(0 0 1) Y4CI5 surface [C2/m]
functional: r2SCAN+rVV10
surface energy γ: 0.28 J/m2

HgZn7In8P8S8 [P1]
functional: HSE06
magnetization M: 0.00 μB/atom

BiIrS [P213], neutral S vacancy, S-rich
functional: r2SCAN
ΔEf: 3.30 eV

ScSi [Pnma], (010) surface
functional: r2SCAN
surface energy γ: 1.42 J/m2

Ti4NiBi2 [I4/mcm], spin-restricted
functional: r2SCAN
ΔEf: -0.33 eV/atom

AgIn2SbTe2 [Cm]
functional: r2SCAN+rVV10
modulus of rigidity: 16 GPa
Young's modulus E: 42 GPa

Ag2SiS3 [P21/c]
functional: r2SCAN+rVV10
ρ: 4.49 g/cc
energy above the convex hull of competing phases: 7 meV per atom
crystal binding energy relative to isolated atoms: 3.85 eV/atom
experiment: density = 4.3988 g/cm³ (monoclinic, calculated from X-ray cell)

Zr2InC MAX phase [P63/mmc]
functional: r2SCAN
degree of elongation of the equilibrium particle shape: 1.03
flatness of the equilibrium crystal shape: 1
proportion of the equilibrium particle surface occupied by the dominant facet type: 46 %
weighted surface energy γ̄ (Wulff shape): 1.816 J/m2
formation energy of a 5 nm nanoparticle: -0.563 eV/atom
Wadell sphericity of the Wulff polyhedron: 0.93

(0 0 1) Sb3Se4 surface [C2/m]
functional: RPBE
RPBE Ead(CO): -0.01 eV

Mg2MnNb2O8 [C2/c]
functional: HSE06
magnetization M: 0.00 μB/atom

(0 0 1) NaAlMo2O8 surface [C2/c]
functional: HSE06, as a correction to r2SCAN+rVV10
HSE06 depth of the valence band maximum below the vacuum level: 7.87 eV
depth of the HSE06 conduction band minimum below the vacuum level: 2.55 eV

Ti5Sb [Cmmm]
functional: r2SCAN
atomic volume: 17.8 Å³ per atom